First-principles data

Pb2BiAsF4 [P3m1, No. 156]; r2SCAN with spin-orbit coupling; VB-edge spin splitting Δ_v from r2SCAN 46 meV; coefficient of the k-linear term in the valence-band-edge spin splitting calculated with r2SCAN 0.71 eV Å; relative weight of the Rashba component in the r2SCAN valence-band-edge spin texture 100 %; uniaxial share of the spin texture around the valence band maximum, calculated with r2SCAN 50 %; overall uniaxial spin fraction at the valence band maximum in r²SCAN 50 %
Ga4WO6Se2 [Pm, No. 6]; r2SCAN with spin-orbit coupling; VB-edge spin splitting Δ_v from r2SCAN 444 meV; CBM spin splitting (r2SCAN) 197 meV; ΔE_valley (VBM, r2SCAN) 444 meV